Calculated properties

tetragonal Ag2GaAlTe4 [I-4, No. 82], vacant tellurium site (Va_Te) | r2SCAN+rVV10 with HSE06 band edges | unpaired-electron count n_unp at a net charge of +2: 0.00 | unpaired-electron count n_unp at a net charge of 0: 0.00 | unpaired-electron count n_unp at a net charge of -1: 1 | unpaired-electron count n_unp at a net charge of -2: 0.00
Ti2Ge3Si [Pmma], dilute Pd solute | r²SCAN (remark: it replaces Si) | heat of solution ΔH_sol at the solubility limit: -0.05 eV | solute misfit volume: 0.6 Å³ per solute atom
AgCuS [Pnma], N on S's site, in the growth that favours it most | r2SCAN with HSE06 band edges | energy of defect formation with the Fermi level at the gap centre: 3.05 eV
orthorhombic Y3VO7(011) surface [C2221, No. 20], outermost layer O, subsurface O, O and 3 O | r²SCAN | surface formation energy: 0.81 J/m2
trigonal BaYPt2Zn2(10-11) surface [P-3m1, No. 164], outermost layer a half layer of Y, subsurface Pt | r²SCAN | surface formation energy: 1.02 J/m2
GaAl2Sb3 [Cc], Sm on Ga's site | r2SCAN+rVV10 with HSE06 band edges | number of unpaired non-4f electrons (q = 0): 0.00 | number of unpaired non-4f electrons (q = -1): 1
Zn2Si2As3P [C2], As vacancy, site 4c at 0.25 0.76 0.26, in the growth that favours it most | r2SCAN with HSE06 band edges | formation energy E_f of the defect with charge +1 for a Fermi level at the top of the valence band: 1.84 eV | formation energy E_f of the defect with charge 0 for a Fermi level at the top of the valence band: 2.49 eV | formation energy E_f of the defect with charge -1 for a Fermi level at the top of the valence band: 3.26 eV | formation energy E_f of the defect with charge -2 for a Fermi level at the top of the valence band: 4.70 eV | formation energy E_f of the defect with charge -3 for a Fermi level at the top of the valence band: 6.54 eV
BeO [P63mc], Zn migration by the interstitial mechanism, wurtzite, charge +2 | HSE | migration barrier in the (0 0 1) plane: 1.15 eV